Task: estimate the EAM (force field) result for Pt3Ag2Cu7 (space group P-4m2).
Answer: bulk modulus 135 GPa